[r2SCAN meta-GGA] Ti4Co7Si4 (space group C2/c): crystal density = 6.59 g/cm³, E_compound − E_competing phases = 23 meV/atom, cohesive energy Ec = 5.38 eV atom⁻¹, DOS at EF = 0.30 per eV per atom
[r2SCAN meta-GGA] La2HfN3 (space group C2/m): crystal density = 8.82 g/cm³, E_compound − E_competing phases = 43 meV/atom, cohesive energy Ec = 6.42 eV atom⁻¹, DOS at EF = 0.22 per eV per atom
[r2SCAN meta-GGA] TlInF4 (space group C2/c): crystal density = 6.51 g/cm³, E_compound − E_competing phases = -5 meV/atom, cohesive energy Ec = 3.89 eV atom⁻¹
[r²SCAN+rVV10] Li2MgB4C4 (space group C2/c): crystal density = 2.33 g/cm³, E_compound − E_competing phases = 9 meV/atom, cohesive energy Ec = 5.90 eV atom⁻¹
[r2SCAN meta-GGA] Zr2CO (space group R-3m): crystal density = 6.91 g/cm³, E_compound − E_competing phases = 26 meV/atom, DOS at EF = 0.26 per eV per atom
[r²SCAN+D4] AgTa2F12 (space group P-1): crystal density = 5.35 g/cm³, E_compound − E_competing phases = -12 meV/atom
[r²SCAN+rVV10] LiZnSnSbO6 (space group R3): crystal density = 6.11 g/cm³, E_compound − E_competing phases = 50 meV/atom, cohesive energy Ec = 4.49 eV atom⁻¹
[r2SCAN meta-GGA] PbCu4Au3O12 (space group Im-3): crystal density = 9.84 g/cm³, E_compound − E_competing phases = 37 meV/atom, cohesive energy Ec = 3.64 eV atom⁻¹, DOS at EF = 0.44 per eV per atom